Compound	System	Theory	Remark	Result
OH-terminated amorphous HfO<sub>2</sub> (6.7 OH nm⁻²)	Cl atom (bonded to Ta; accepting an H bond from O; one of 3 alike) of intact adsorbed TaCl5, adsorbed at an areal density of 0.84/nm²	PBEsol ΔSCF on r2SCAN+rVV10 geometries	its lab check passed, but had no case like this; one small patch, and a learned potential made the glass; a bond of the surface opens	binding energy E<sub>b</sub> of the chlorine 2p3/2 level with respect to the vacuum level of the surface without adsorbates (calibrated to one measured line) 202.99 eV
free-standing Hf<sub>0.5</sub>Zr<sub>0.5</sub>O<sub>2</sub> slab (parent phase: monoclinic P21/c, orientation: (010), cation layers: 6)	alternating Hf/Zr layers, coverage of 4 H<sub>2</sub>O per 27 Å² surface cell on each side	r2SCAN+rVV10	not checked against measurements; some molecules are loosely bound and turn easily; sensitive to the arrangement of H	avg. O bond length (O CN = 3, higher-E<sub>vac</sub> side) 2.10 Å; average partial charge (Bader) of O with cation coordination number 3 at the higher-vacuum-level termination -1.31 e; average cation–OH bond length for OH coordinated to 1 cation on the higher-vacuum-level face 2.10 Å; atoms-in-molecules (AIM) charge averaged over OH species bonded to 1 cation on the face with the higher-lying vacuum level -0.68 e; average cation–OH bond length for OH coordinated to 2 cations on the higher-vacuum-level face 2.15 Å; mean net charge per OH from Bader analysis (bound to 2 cations, higher-vacuum-level face) -0.68 e
interstitial H at the Σ5 (310)[001] symmetric tilt grain boundary in θ-CuAl2	one solute atom per 0.91 nm²	DFT-r2SCAN	not checked against measurements	segregation energy for the energetically preferred site, interstitial solute in bulk CuAl<sub>2</sub> as reference (negative = stable segregation) 0.03 eV
freestanding (110)-oriented tetragonal ZrO<sub>2</sub> (P42/nmc) thin film with a thickness of 6 cation layers	indexed with a = 3.6 Å, b = 3.6 Å, c = 5.2 Å, no adsorbates	r2SCAN+rVV10	not checked against measurements; it may have no barrier to the lower form; only metastable	average metal–oxygen bond distance for surface O bonded to 2 cations 2.05 Å; ⟨q<sub>Bader</sub>⟩ of surface O_2c -1.27 e; average metal–oxygen bond distance for surface O bonded to 4 cations 2.26 Å; ⟨q<sub>Bader</sub>⟩ of surface O_4c -1.35 e
wz-GaN:Be,Zr with 8.33% Be and 8.33% Zr as percentages of all cation sites	σ = 0, monodomain, single SQS configuration, Ga<sub>40</sub>Be<sub>4</sub>Zr<sub>4</sub>N<sub>48</sub>	DFT (LDA)	not checked against measurements	elastic tensor component C<sub>11</sub> 334 GPa; elastic tensor component C<sub>12</sub> 136 GPa; elastic tensor component C<sub>13</sub> 113 GPa; elastic tensor component C<sub>33</sub> 349 GPa; elastic tensor component C<sub>44</sub> 85 GPa
the reaction CH2NH2* → CHNH2* + H* on Si-terminated Mo3Si(110)	-	optB88-vdW//rev-vdW-DF2	the same calculation in rev-vdW-DF2 missed its lab check	forward activation barrier from the adsorbed reactant 0.96 eV
gaseous SiO2	name: silicon dioxide	ωB97X-D3(BJ)	-	ω<sub>harm</sub> (mode 1 of 4, numbered by increasing wavenumber) 311 cm^-1; ω<sub>harm</sub> (mode 2 of 4, numbered by increasing wavenumber) 311 cm^-1; ω<sub>harm</sub> (mode 3 of 4, numbered by increasing wavenumber) 1028 cm^-1; ω<sub>harm</sub> (mode 4 of 4, numbered by increasing wavenumber) 1481 cm^-1
an adatom of F on free-standing monolayer 1T-SnSe2	-	r2SCAN+rVV10	a further charge may be stable	ground-state charge for electron chemical potential at midgap 0.00 e
isolated neutral Rb–Xe atom pair	most stable electronic state found	scalar-relativistic r2SCAN	-	ε<sub>HOMO</sub>(R = 1.3 Å) -2.80 eV; ε<sub>HOMO</sub>(R = 1.4 Å) -2.95 eV; ε<sub>HOMO</sub>(R = 1.5 Å) -2.54 eV; ε<sub>HOMO</sub>(R = 1.6 Å) -2.71 eV; ε<sub>HOMO</sub>(R = 1.8 Å) -2.58 eV; ε<sub>HOMO</sub>(R = 2 Å) -2.42 eV
Si(100)-(2×1):H,NH<sub>2</sub> (one of each per dimer, NH<sub>2</sub> at the same end of every dimer in a row)	band of the symmetric N-H stretch of weakly hydrogen-bonded NH2 bonded to Si (one mode per cell) at the reacting site after the step N-H* + MoO2Cl2 → N-MoO2Cl* + HCl, cell area 1.2 nm²	r2SCAN+rVV10	not checked against measurements; this method's intensities are noisy on Si and Ge, and weak ones by twofold or more; the product may have lower forms	surface-normal component of the infrared intensity per cell 6.8 km/mol
aqueous oxidation of the Si-Si bond of SiH-Si under the dimer of a nine-atom cage cut from Si(100) and capped with H (a cluster model of silicon) by H2O2	3 extra explicit H2O, [etchant] = 1 M, multistep oxidation pathway	r2SCAN-D4/SMD//B3LYP-D4	this method missed its lab check; in ωB97M-V/SMD it lies below a neighboring minimum, so is no barrier from that side	free energy of TS1 with respect to the isolated reactants at 25 °C (Si–O formation with 2 H transfers) 75.6 kJ mol⁻¹
Si(001)-(2×1) with H on the surrounding sites and one subsurface As atom right under the reaction site	reaction Cl* + H* → HCl(g) (recombinative desorption) at neighbouring atoms of two dimers in one row (Si-Cl and Si-H), 2.36 nm² surface cell	r2SCAN+rVV10	-	d(Cl–H) at the TS (bond formed) 1.42 Å; TS bond length of the Si–H bond that is cleaved 2.00 Å; TS bond length of the Si–Cl bond that is cleaved 3.32 Å; lower bound on the TS imaginary frequency 31 cm^-1
gaseous CoCl(NH2)⁺	quintet, cation of: amidochlorocobalt	ωB97X-D3(BJ)	a ground state's spin is unsure	internuclear separation R(Co–Cl) 2.053 Å; internuclear separation R(Co–N) 1.900 Å; θ(Cl–Co–N) 180 deg
wurtzite GaN	B–N defect pair (B<sub>Ga</sub>–N<sub>i</sub>), charge 0, spin 1/2, about Cs symmetry, nucleus: Ga with 4 N at 1.94 to 1.97 Å, 4.28 Å from the atom with the most spin, mean of 2 alike	DD-PBE0 on HSE06 geometries	the isotropic part lacks core polarization	⁶⁹Ga isotropic hyperfine coupling 14.9 MHz; b(⁶⁹Ga) (axial hf term, A∥ = a + 2b) 1.59 MHz
amorphous In-Ga-Zn-O (In:Ga:Zn = 2:2:1)	O atom (bonded to 2 In, 1 Ga and 1 Zn; 3.49 Å from the defect) at interstitial H (charge +1; as a hydroxyl; nearest metals In at 2.3 Å, Ga at 2.6 Å, In at 2.6 Å, In at 2.7 Å and Ga at 2.9 Å)	DFT-r2SCAN	not checked against measurements; a learned potential made the glass; without the cell's charged background, about 0.2 eV higher per unit of positive charge; with the core hole its sign may differ	initial-state chemical shift of the O 1s binding energy from its mean in the defect-free film -0.41 eV; O 1s BE shift (initial state only, same atom, defective minus pristine) -0.02 eV
wurtzite AlN	H–N defect pair (H<sub>i</sub>–N<sub>i</sub>), charge +1, spin 1/2, about C1 symmetry, nucleus: Al with 4 N at 1.84 to 1.93 Å, 2.73 Å from the atom with the most spin	DFT-HSE06	-	²⁷Al C<sub>Q</sub> 15.0 MHz; electric field gradient asymmetry parameter 0.27; local spin population from Voronoi analysis 0.020 electrons; s-projected spin magnetization within the atom's PAW sphere 0.004 electrons; site-projected net spin of p character (PAW sphere) 0.011 electrons; d-orbital spin population in the atom's PAW sphere 0.006 electrons